DFT results

DFT-PBEsol predicts that PtNiGeSi in Pmc21 (+0.5% biaxial strain in the (001) plane) has a lattice constant a of 3.534 Å, a b-axis length of 5.924 Å, a lattice parameter c of 5.388 Å, a ρ of 10.44 g/cm³, an average nearest-neighbor distance of 2.346 Å and a shortest bond length from Si to its first coordination sphere of 2.335 Å.